Crystal & Space group & System & Theory & Remark & Negative pressure −P at an average linear strain of 18% [GPa] & Negative pressure −P at an average linear strain of 20% [GPa] & Negative pressure −P at an average linear strain of 22% [GPa] \\
\hline
TiN & Fm-3m & in hydrostatic tension & DFT-r2SCAN & run without spin, though a magnetic state lies lower at the highest stress; past the first instability in r2SCAN & 50.5 & 49.8 & 48.7 \\